Cd1 I6 Pb2 (P-31m, no. 162), at 3 GPa / r²SCAN+D3(BJ) / lowest optical phonon at the zone centre (negative if imaginary): 12.57 cm⁻¹
CuAgGa4As2Te4 (C222) / HSE / density: 5.692 g/cm³ / mean distance to the nearest neighbour: 2.559 Å / lattice constant a: 5.929 Å / lattice constant b: 18.43 Å / lattice constant c: 5.930 Å / mean distance from Cu to its 4 nearest neighbours: 2.595 Å
As2 Hf1 Rh2 Zr1 (R3m, no. 160) / GGA-PBEsol / volume: 18.3 Å³ per atom
Mg2 O5 Te1 (Cmcm, no. 63) / SevenNet-0 (machine-learned potential) / lowest optical phonon at the zone centre (negative if imaginary): 90.24 cm⁻¹